Simulation summary

MoOBr + O⁺ + 2e⁻ channel in the electron ionization of gas-phase MoO2Br by PBE0-D3(BJ)//ωB97X-D3(BJ) (remark: not checked against measurements) => 0 K thermochemical limit for the reaction 19.85 eV
Cl-loss channel forming MoCl2Br⁻ in DEA to gaseous MoCl3Br by CCSD(T)//ωB97X-D3(BJ) (remark: not checked against measurements; a large triples correction) => 0 K thermochemical limit for the reaction 0.78 eV
gas-phase DEA pathway from MoO2(NH2) to the fragment anion NH2⁻ and its neutral counterpart MoO2 by CCSD(T)//ωB97X-D3(BJ) (remark: not checked against measurements; some of this molecule's thresholds have a large triples correction) => 0 K thermochemical limit for the reaction 3.54 eV
gas-phase ion-pair formation e⁻ + SiH3CH2SiH2Me → SiH2Me⁻ + CH2SiH3⁺ (rearranged) + e⁻, parent molecule: 1,3-disilabutane by r2SCAN-D4//ωB97X-D3(BJ) (remark: not checked against measurements) => 0 K thermochemical limit for the reaction 9.66 eV
the gas-phase ion-pair formation e⁻ + GaCl2(StBu) → GaCl2⁻ + StBu⁺ (rearranged) + e⁻ by ωB97M-V//ωB97X-D3(BJ) (remark: not checked against measurements) => 0 K thermochemical limit for the reaction 6.52 eV
AsH⁻ formation through loss of neutral CF3 in DEA to gaseous AsH(CF3) by PBE0-D3(BJ)//ωB97X-D3(BJ) (remark: not checked against measurements) => 0 K thermochemical limit for the reaction 1.41 eV
dissociative ionization of gaseous SbCl by electron impact to form Sb⁺ + Cl + 2 e⁻ by ωB97M-V//ωB97X-D3(BJ) (remark: not checked against measurements; an atom's spin-orbit lowering may be too small) => 0 K thermochemical limit for the reaction 11.74 eV
the gas-phase ion-pair formation e⁻ + PI2 → PI⁺ + I⁻ + e⁻ by ωB97M-V//ωB97X-D3(BJ) (remark: not checked against measurements) => 0 K thermochemical limit for the reaction 7.62 eV
reaction Nb(SiH3)F4(g) + e⁻ → NbF4⁻(g) + SiH3⁺(g) + e⁻ by B2GP-PLYP-D3(BJ)//ωB97X-D3(BJ) (remark: not checked against measurements) => 0 K thermochemical limit for the reaction 8.26 eV
the gas-phase dissociative ionization e⁻ + BFI → BF + I⁺ + 2 e⁻ by CCSD(T)//ωB97X-D3(BJ) (remark: not checked against measurements) => 0 K thermochemical limit for the reaction 11.36 eV
gas-phase dissociative electron attachment e⁻ + GeMe3(CH2Ph) → GeMe3 + CH2Ph⁻ by r2SCAN-D4//ωB97X-D3(BJ) (remark: not checked against measurements) => 0 K thermochemical limit for the reaction 1.89 eV
gas-phase ion-pair formation e⁻ + Si(NH2)(NMe2)2 → Si(NMe2)2⁺ + NH2⁻ + e⁻ by PBE0-D3(BJ)//ωB97X-D3(BJ) (remark: not checked against measurements) => 0 K thermochemical limit for the reaction 9.38 eV